First-principles data

Calculations on the Bi_Pb defect (site 1 of 2) in KTlPb2Br6 (space group R3, rhombohedral) (site fraction 1/6) with HSE yield a calculated largest gap near E_F of 2.242 eV, a calculated energy separation between the highest filled and lowest empty states of 0.000 eV, a net μ_spin per cell of 1 μ_B and a maximum atom-resolved spin moment of 0.351 μ_B.